First-principles data

Q: What does ωB97M-V/SMD//B3LYP-D4 with 12 explicit outer waters give for the aqueous acid–base equilibrium [Cu(HSO₄)(H₂O)₃] ⇌ [Cu(SO₄)(H₂O)₂]⁻ + H⁺ + H₂O (ligand, in any protonation state: sulfate) (remark: this method missed its lab check; the method's mean absolute error on like measurements is 1.6 log units; a species often fell apart among outer waters)?
A: The acid ionization constant (pK_a) at 25 °C is 0.1 and the standard free energy of reaction (ΔG°_r, 25 °C) is 0.8 kJ/mol.

Task: estimate the r2SCAN-D4/SMD//B3LYP-D4 with 12 explicit outer waters result for the aqueous acid–base equilibrium [ReO₂(O₂)(OH)(H₂O)] ⇌ [ReO₃(O₂)]⁻ + H⁺ + H₂O (ligand, in any protonation state: peroxide) (remark: the same calculation in ωB97M-V/SMD missed its lab check; the method's mean absolute error on like measurements is 2.6 log units; a species may have a lower form; a species often fell apart among outer waters).
Answer: acid ionization constant (pK_a) at 25 °C -2.1

Task: estimate the ωB97M-V/SMD//B3LYP-D4 with 12 explicit outer waters plus a DLPNO-CCSD(T) correction found without them result for H⁺ release from H₂SO₃ forming HSO₃⁻ in aqueous medium (ligand, in any protonation state: sulfite) (remark: the method's mean absolute error on like measurements is 1.0 log units).
Answer: acid ionization constant (pK_a) at 25 °C -0.8

Task: estimate the r2SCAN-D4/SMD//B3LYP-D4 with 12 explicit outer waters result for the reaction [MoO(H₂O)₅]²⁺ ⇌ [Mo(OH)₃(H₂O)₃]⁺ + H⁺ in aqueous solution (remark: the same calculation in ωB97M-V/SMD missed its lab check; the method's mean absolute error on like measurements is 2.6 log units; a structure keeps a stray imaginary mode).
Answer: acid ionization constant (pK_a) at 25 °C -5.7

Task: estimate the r2SCAN-D4/SMD//B3LYP-D4 with no outer waters and a literature proton hydration energy result for the aqueous acid–base equilibrium [Ta(C₄H₄O₆)(OH)₃(H₂O)] ⇌ [Ta(C₄H₃O₆)(OH)₃]⁻ + H⁺ + H₂O (ligand, in any protonation state: L-tartrate) (remark: the same calculation in ωB97M-V/SMD missed its lab check; the method's mean absolute error on like measurements is 4.0 log units).
Answer: acid ionization constant (pK_a) at 25 °C 0.1

Q: What does PBE0-D3(BJ)/SMD//B3LYP-D4 with no outer waters and a literature proton hydration energy give for the aqueous equilibrium [SiF(OH)4]⁻ ⇌ [SiO2F(OH)]²⁻ + H2O + H⁺ (remark: the same calculation in ωB97M-V/SMD missed its lab check; the method's mean absolute error on like measurements is 4.1 log units)?
A: The acid ionization constant (pK_a) at 25 °C is 23.7.

Task: estimate the LC-ωPBE-D3(BJ)/SMD//B3LYP-D4 with no outer waters and a literature proton hydration energy result for the aqueous equilibrium [SnCl(OH)3(H2O)2] ⇌ [SnCl(OH)4(H2O)]⁻ + H⁺ (remark: the same calculation in ωB97M-V/SMD missed its lab check; the method's mean absolute error on like measurements is 4.1 log units).
Answer: acid ionization constant (pK_a) at 25 °C 6.1

Task: estimate the r2SCAN-D4/SMD//B3LYP-D4 with 12 explicit outer waters result for the aqueous acid–base equilibrium [MoO₂(OH)₂(H₂O)] ⇌ [MoO₃(OH)]⁻ + H⁺ + H₂O (remark: the same calculation in ωB97M-V/SMD missed its lab check; the method's mean absolute error on like measurements is 2.6 log units).
Answer: acid ionization constant (pK_a) at 25 °C -2.7

Q: What does PBE0-D3(BJ)/SMD//B3LYP-D4 with 12 explicit outer waters give for the aqueous equilibrium [Fe(NH2OH)(H2O)5]²⁺ ⇌ [Fe(NH2OH)(OH)(H2O)4]⁺ + H⁺ (ligand, in any protonation state: hydroxylamine) (remark: the same calculation in ωB97M-V/SMD missed its lab check; the method's mean absolute error on like measurements is 2.2 log units)?
A: The acid ionization constant (pK_a) at 25 °C is 8.4.

Task: estimate the ωB97M-V/SMD//B3LYP-D4 with 12 explicit outer waters plus a DLPNO-CCSD(T) correction found without them result for the aqueous acid–base equilibrium [ReO₃F(H₂O)₂] ⇌ [ReO₃F(OH)]⁻ + H⁺ + H₂O (remark: the same calculation in ωB97M-V/SMD missed its lab check; the method's mean absolute error on like measurements is 1.9 log units).
Answer: acid ionization constant (pK_a) at 25 °C 6.7

Task: estimate the ωB97M-V/SMD//B3LYP-D4 with 12 explicit outer waters result for the reaction [TiCl(OH)(H₂O)₄]²⁺ ⇌ [TiOCl(H₂O)₄]⁺ + H⁺ in aqueous solution (remark: this method missed its lab check; the method's mean absolute error on like measurements is 1.6 log units).
Answer: acid ionization constant (pK_a) at 25 °C -2.7 and standard free energy of reaction (ΔG°_r, 25 °C) -15.4 kJ/mol

Q: What does PBE0-D3(BJ)/SMD//B3LYP-D4 with no outer waters and a literature proton hydration energy give for the aqueous equilibrium [ZnCl(H2O)5]⁺ ⇌ [ZnCl(OH)(H2O)2] + 2 H2O + H⁺ (remark: the same calculation in ωB97M-V/SMD missed its lab check; the method's mean absolute error on like measurements is 4.1 log units)?
A: The acid ionization constant (pK_a) at 25 °C is 6.4.

Task: estimate the PBE0-D3(BJ)/SMD//B3LYP-D4 with no outer waters and a literature proton hydration energy result for the reaction [Mg(H₂O)₆]²⁺ ⇌ [Mg(OH)(H₂O)₅]⁺ + H⁺ in aqueous solution (remark: the same calculation in ωB97M-V/SMD missed its lab check; the method's mean absolute error on like measurements is 4.1 log units).
Answer: acid ionization constant (pK_a) at 25 °C 13.0

Q: What does r2SCAN-D4/SMD//B3LYP-D4 with 12 explicit outer waters give for the aqueous-phase deprotonation step [Ge(OH)₂(H₂O)] → [Ge(OH)₃]⁻ + H⁺ (remark: the same calculation in ωB97M-V/SMD missed its lab check; the method's mean absolute error on like measurements is 2.6 log units)?
A: The acid ionization constant (pK_a) at 25 °C is 6.0.

Task: estimate the ωB97M-V/SMD//B3LYP-D4 with 12 explicit outer waters plus a DLPNO-CCSD(T) correction found without them result for the equilibrium [Si(C₂H₄NO₂)(OH)₄]⁻(aq) + H₂O ⇌ [Si(C₂H₄NO₂)(OH)₅]²⁻(aq) + H⁺(aq) (ligand, in any protonation state: glycinate) (remark: the same calculation in ωB97M-V/SMD missed its lab check; the method's mean absolute error on like measurements is 1.9 log units).
Answer: acid ionization constant (pK_a) at 25 °C 15.0

Task: estimate the DLPNO-CCSD(T)/CBS//B3LYP-D4 plus ωB97M-V/SMD solvation with no outer waters and a literature proton hydration energy result for the reaction [Co(OH)(H₂O)₅]²⁺ ⇌ [Co(OH)₂(H₂O)₄]⁺ + H⁺ in aqueous solution (remark: the same calculation in ωB97M-V/SMD missed its lab check; the method's mean absolute error on like measurements is 4.4 log units; a large T1 diagnostic).
Answer: acid ionization constant (pK_a) at 25 °C 0.4

Task: estimate the DLPNO-CCSD(T)/CBS//B3LYP-D4 plus ωB97M-V/SMD solvation with no outer waters and a literature proton hydration energy result for the equilibrium [OsO₄(OH)]⁻(aq) + H₂O ⇌ [OsO₄(OH)₂]²⁻(aq) + H⁺(aq) (remark: the same calculation in ωB97M-V/SMD missed its lab check; the method's mean absolute error on like measurements is 4.4 log units).
Answer: acid ionization constant (pK_a) at 25 °C 23.5

Task: estimate the LC-ωPBE-D3(BJ)/SMD//B3LYP-D4 with no outer waters and a literature proton hydration energy result for the dissociation of [Co(C₆H₅O₇)(H₂O)₃]⁻ into [Co(C₆H₅O₇)(OH)(H₂O)₂]²⁻ and H⁺ in water (ligand, in any protonation state: citrate) (remark: the same calculation in ωB97M-V/SMD missed its lab check; the method's mean absolute error on like measurements is 4.1 log units).
Answer: acid ionization constant (pK_a) at 25 °C 15.8

Q: What does ωB97M-V/SMD//B3LYP-D4 with 12 explicit outer waters plus a DLPNO-CCSD(T) correction found without them give for the aqueous equilibrium [Sb(H3SiO4)(OH)2(H2O)] ⇌ [Sb(H2SiO4)(OH)2(H2O)]⁻ + H⁺ (ligand, in any protonation state: silicate) (remark: the same calculation in ωB97M-V/SMD missed its lab check; the method's mean absolute error on like measurements is 1.9 log units)?
A: The acid ionization constant (pK_a) at 25 °C is 8.2.

Task: estimate the ωB97M-V/C-PCM//B3LYP-D4 with no outer waters and a literature proton hydration energy result for the aqueous equilibrium [BaCl(H2O)7]⁺ + H2O ⇌ [BaCl(OH)(H2O)7] + H⁺ (remark: the same calculation in ωB97M-V/SMD missed its lab check).
Answer: acid ionization constant (pK_a) at 25 °C 14.1

Q: What does LC-ωPBE-D3(BJ)/SMD//B3LYP-D4 with no outer waters and a literature proton hydration energy give for the aqueous equilibrium [MoO2(C3H3O4)(OH)(H2O)] ⇌ [MoO2(C3H2O4)(OH)(H2O)]⁻ + H⁺ (ligand, in any protonation state: malonate) (remark: the same calculation in ωB97M-V/SMD missed its lab check; the method's mean absolute error on like measurements is 4.1 log units)?
A: The acid ionization constant (pK_a) at 25 °C is -1.4.

Task: estimate the ωB97M-V/SMD//B3LYP-D4 with no outer waters and a literature proton hydration energy result for the dissociation of [VO₂(OH)₂]⁻ into [VO₃(OH)]²⁻ and H⁺ in water (remark: this method missed its lab check; the method's mean absolute error on like measurements is 4.1 log units).
Answer: acid ionization constant (pK_a) at 25 °C 14.3 and standard free energy of reaction (ΔG°_r, 25 °C) 81.4 kJ/mol

Task: estimate the DLPNO-CCSD(T)/CBS//B3LYP-D4 plus ωB97M-V/SMD solvation with no outer waters and a literature proton hydration energy result for the aqueous equilibrium [Ru(NH3)2(H2O)4]²⁺ ⇌ [Ru(NH3)2(OH)(H2O)3]⁺ + H⁺ (remark: the same calculation in ωB97M-V/SMD missed its lab check; the method's mean absolute error on like measurements is 4.4 log units).
Answer: acid ionization constant (pK_a) at 25 °C 12.0

Task: estimate the DLPNO-CCSD(T)/CBS//B3LYP-D4 plus ωB97M-V/SMD solvation with no outer waters and a literature proton hydration energy result for the aqueous-phase deprotonation step [TaF₂(OH)₃(H₂O)] → [TaF₂(OH)₄]⁻ + H⁺ (remark: the same calculation in ωB97M-V/SMD missed its lab check; the method's mean absolute error on like measurements is 4.4 log units).
Answer: acid ionization constant (pK_a) at 25 °C 4.2